[r2SCAN+rVV10] GeS₂ [P2₁/m]: net moment = 0.00 μB per atom
[r2SCAN] Mo₄Ta₈AsS₂₃ [Cm]: bulk modulus = 40 GPa
[HSE06] Ba2ZrSnO6 [P4/mmm]: net moment = 0.00 μB per atom
[r2SCAN+rVV10] (101̄0)-oriented Ac₂SbP surface [P6₃/mmc]: surface energy = 0.86 J/m²
[r2SCAN] ZrBeTe [Cmcm]: volume = 21.2 Å³ per atom
[r2SCAN+rVV10] (112̄0)-oriented rhombohedral perovskite AlBiO₃ surface (remark: perhaps lowered by a distortion): surface energy = 1.27 J/m²
[r2SCAN] WGdN₃ [Pna2₁]: largest atomic moment = 6.87 μB, magnetisation = 0.00 T, lead of parallel spins over the best other order = -3 meV per magnetic atom
[r2SCAN] Ti₅B₂C₃ [Cmmm]: volume = 10.5 Å³ per atom
[r2SCAN] HoWO4Cl [C2/m]: volume = 17.1 Å³ per atom
[r2SCAN] Cu₃NaO₄ [Pm3̄n] (remark: the magnetic order is undecided): net moment = 0.00 μB per atom
[r2SCAN+rVV10] Mo₂V₂K₂SiO₁₂ [P2₁2₁2₁]: shear modulus = 34 GPa, Young's modulus = 83 GPa
[r2SCANh] Al₃Mg₈Cu₄TlSe₁₆ [P4̄m2]: calculated band gap with spin-orbit coupling = 1.67 eV, density = 4.26 g/cm³, energy above competing phases = 23 meV/atom
[r2SCAN] NaBa7Bi3Se3 [R3], neutral Se vacancy: change of the net moment by a vacancy = 0.00 μB
[HSE06] Al₅CuO₉ [P3̄]: energy of formation = -2.66 eV per atom
[DD-RSH-CAM with spin-orbit coupling] GeSi₃C₄ [Pmn2₁]: calculated excess of the least direct gap over the band gap by DD-RSH-CAM = 0.27 eV
[HSE06] Zn₂Cu₃RhCa₆As₆ [P6̄2m]: calculated band gap = 0.00 eV
[r2SCAN] La₉BaGe₂S₈ [Pmma]: shear modulus = 41 GPa, Young's modulus = 103 GPa
[r2SCAN] (1 0 2)-oriented AlAuPd₆ surface [I4₁/amd]: adsorption energy of whole H2O in r2SCAN = -0.47 eV
[r2SCAN] (101̄0)-oriented Y₂La₃Ge₃ surface [P6₃/mcm]: surface energy = 0.91 J/m²
[r2SCAN] NbZr₄C₅ [I4/mmm]: shear modulus = 185 GPa, Young's modulus = 444 GPa
[r2SCAN+U] Al₃FeLa₄O₁₂ [R3̄c]: net moment = 0.00 μB per atom
[r2SCAN] CaPb2MgO6 [R3]: calculated band gap = 1.60 eV
[r2SCAN+rVV10] Ni₃Ta₃Cs₄As₆ [C222]: density = 4.72 g/cm³, energy above competing phases = 119 meV/atom, cohesive energy = 4.28 eV/atom, states at Fermi level = 0.25 per eV per atom
[band alignment in G0W0 (on r2SCAN's bands)] Nb4SbO8(PO4)3 [P-4], (001) surface: ionisation energy by G0W0 = 10.38 eV, electron affinity by G0W0 at the most stable face = 5.44 eV